Simulation summary

Mo2WPt6Cu3 (Cmmm) by optPBE-vdW => density of states within about 0.4 eV of the Fermi level 0.598 states/eV per atom, energy of mixing from WPt2Cu and MoPt2Cu in the P4/mmm structure -1.556 meV/atom